Calculated properties

an interstitial H atom near the interface of a Si3N4 layer on Si(111) (3.1 Å into the amorphous Si3N4 from interface 2, bonded to 2 Si at charge +1, bonded to 1 Si at charge -1) was studied in HSE06 (remark: one site in one model; the H stays a proton, with its electrons on the stack's own atoms), where its net spin magnetic moment in charge state 0 equals 1 μB, its closest-neighbor bond length of the H atom, to N, charge state 0 equals 1.000 Å, its IAO charge of the H atom, charge state 0 equals 0.33 e and its Hirshfeld spin moment of the Si atom carrying the most spin, charge state 0 equals 0.26 μB.
the gas-phase reaction Ru(C2H5)Cp(CO)2 + HOSiH2OSiH2OH → Ru(OSiH2OSiH2OH)Cp(CO)2 + C2H6 (path: proton relay through the neighboring OH; second reactant: a molecular model of a pair of neighbouring silanols; surface modeled: silica) was studied in r2SCAN-D4//ωB97X-D3(BJ) (remark: not checked against measurements; DFT didn't confirm the whole path; the direct proton transfer may be lower), where its enthalpy of the singlet transition state for step 1 of 2 relative to the separated reactants at 298 K equals 111.2 kJ/mol.
Within r2SCAN, CdTe (F-43m) with Sb replacing 1.56% of the Te atoms (2.3×10²⁰ cm⁻³) (periodic array of neutral dopants, at the undoped r2SCAN+rVV10 lattice) (remark: not checked against measurements) is found to have an average linear lattice expansion if the cell were free to relax of -0.015 %, a relative change in lattice parameter per unit dopant concentration of -0.65 Å^3 and a computed bandgap shift caused solely by the dopants' lattice strain of 0.001 eV.
Within r2SCAN+rVV10, a free-standing β-Ga2O3 (100) slab (C2/m phase) with 6 cation layers (indexed on a 12.2 × 3.0 × 5.8 Å cell, 2×1 cell, bare, doped with 1 Al for Ga per 35 Å² cell, dopants in the second cation layer) (remark: this method missed its lab check) is found to have a solute segregation energy E_segr from the film's mid-thickness (negative for favourable segregation) of 0.006 eV per Al.
A nearest-neighbor Sn_Si–Pt_Si pair in elemental silicon-I (charge -1, spin 1/2, about C1 symmetry, nucleus: Sn with 3 Si at 2.55 to 2.56 Å and 1 Pt at 2.56 Å, part of the defect, 2.56 Å from the atom with the most spin) was studied in r2SCAN on HSE06 geometries (remark: sensitive to the k-mesh; the isotropic part lacks core polarization), where its isotropic component of the tin-119 hyperfine tensor equals 106 MHz and its ¹¹⁹Sn dipolar hyperfine coupling T (A∥ = a_iso + 2T) equals -1.85 MHz.
SiCl4(a) → SiCl3(a) + Cl(a) on Si-terminated t-WSi2(112) predosed to a coverage of 7.2 N atoms/nm² (1.24 nm² cell) was studied in rev-vdW-DF2 (remark: the barrier may be too high, as the path starts above the reactants' lowest state; the saddle has no imaginary mode on a rigid slab; the surface itself rearranges; the layer rearranges into a higher form than its reference, and a lower one may exist), where its Si-Cl bond length in the transition state (breaking bond) equals 2.13 Å, its net Bader charge of the adsorbate at the transition state equals -0.33 e and its ZPE correction to the forward barrier equals -0.03 eV.
heavily V-doped Si3Ge (P-4m2) with 2.08% substitution on the Si sublattice (7.5×10²⁰ cm⁻³) (ordered alloy, periodic array of neutral dopants, site beside 2 Si and 2 Ge, at the undoped r2SCAN lattice, lowest competing form, site symmetry m) was studied in r2SCAN (remark: not checked against measurements), where its relative energy versus the ground-state form with site point symmetry mm2 equals 0.03 eV, its average distance from V to its nearest neighbors equals 2.445 Å, its minimum nearest-neighbor bond length d_min of V equals 2.440 Å, its maximum nearest-neighbour distance of V equals 2.451 Å, its V offset from the regular lattice position equals 0.02 Å and its spin magnetic moment per dopant atom equals 1.07 μB.
A nearest-neighbor N_C–C_Si pair in 4H-carborundum (4H polytype, charge -1, on the Si site with 4 C at 1.88 to 1.89 Å and the C site with 4 Si at 1.88 to 1.90 Å, atom: Si with 1 N at 1.77 Å and 3 C at 1.88 to 1.89 Å, 1.8 Å from the defect) was studied in r2SCAN ΔSCF (remark: such values missed their lab check; the frozen core may make Si's shifts 10 to 20% too large), where its Si 2p XPS chemical shift vs. the equivalent site in the defect-free crystal equals 0.00 eV, its Si 2p core-level binding energy shift relative to the average over Si sites in the perfect crystal equals 0.02 eV, its initial-state Si 2p binding-energy shift with respect to the corresponding site in the pristine crystal equals -0.11 eV and its final-state relaxation contribution to the Si 2p BE shift from the perfect-lattice value at the same site equals 0.11 eV.
A Cl atom (in Cl2Nb; bonded to Nb, and to W of the surface; one of 2 alike) of reacted NbCl5 (split into Cl2Nb (on W) and 3 × Cl (on W)) on bare W(110) (coverage 0.88 per nm²) was studied in r2SCAN on r2SCAN+rVV10 geometries (remark: other products may be lower), where its Cl Bader charge (ground state) equals -0.64 e, its Bader charge on core-ionised Cl, counting the hole's positive charge equals -0.07 e and its Bader electrons gained by the adsorbate upon core-hole creation (overestimates the charge transfer) equals 0.74.
Within RPBE, θ-CuAl2(001) (Al-terminated)/TiN(001) CSL interface with Ti in place of Al (one solute atom per 0.72 nm², matched at 1:4 surface cells, rotated by 0°, TiN strained by 0.3% and 0.3%) (remark: not checked against measurements; an idealized interface, with no sites tried inside the TiN) is found to have a ΔE_seg for the lowest-energy segregation site, bulk CuAl2 substitutional reference (negative = attractive) of -0.16 eV.
the gas-phase TiH2Cl2 + SiH4 ligand-exchange product complex before dissociation into TiH3Cl and SiH3Cl (singlet) was studied in r2SCAN-D4//ωB97X-D3(BJ) (remark: not checked against measurements), where its ΔH(298 K) relative to separated reactants equals 77.6 kJ/mol.
Within r2SCAN+rVV10, layered hexagonal (held flat) GaN with P on 4.17% of the anion sites (stress-free, Ga48P2N46 cell) is found to have an effective coordination number of gallium of 3.2, a d_mean(Ga), bond length of 1.928 Å, an effective coordination number of nitrogen of 3.3, a d_mean(N), bond length of 1.922 Å, an effective coordination number of phosphorus of 4.7 and a d_mean(P), bond length of 2.251 Å.
Within LAK on r2SCAN geometries, an O atom (bonded to 4 Zn; 3.37 Å from the defect) at an O vacancy (charge +2; the missing O was bonded to 4 Zn; nearest metals Zn at 2.3 Å, Zn at 2.4 Å, Zn at 2.6 Å, Zn at 3.3 Å and Zn at 3.4 Å) in amorphous Ga-Zn oxide (Ga:Zn = 1:5) (remark: such values missed their lab check; a learned potential made the glass; the sign means little, as η is near 1) is found to have a ¹⁷O NMR quadrupolar coupling parameter C_Q of -3.21 MHz.
Within harmonic transition-state theory on r2SCAN+rVV10//rev-vdW-DF2, SiH3Cl* → SiH2Cl* + H* on NbSi2(10-12), Si-terminated, 3.9 N(CH3)2 nm⁻² precoverage (1.53 nm² cell) (remark: the same calculation in rev-vdW-DF2 missed its lab check on clean surfaces' barriers; an adsorbed state may be short-lived; the layer rearranges into a higher form than its reference, and a lower one may exist) is found to have a log10 k_fwd (s⁻¹) at 200 °C of 10.1, a log10 k_fwd (s⁻¹) at 300 °C of 10.2 and a log10 k_fwd (s⁻¹) at 400 °C of 10.3.
Rh on Hf's site in Hf in P63/mmc was studied in PBEsol on r2SCAN geometries (remark: not checked against measurements), where its solution energy of Rh relative to bulk Rh equals -0.48 eV.
Within HSE06, interstitial C in Ge4SeS3 in P-1 (an ordered alloy) is found to have a C–S nearest-neighbour bond length for charge +2 of 1.78 Å, a C–S nearest-neighbour bond length for charge +1 of 1.76 Å, a C–S nearest-neighbour bond length for charge 0 of 1.77 Å and a C–S nearest-neighbour bond length for charge -2 of 1.75 Å.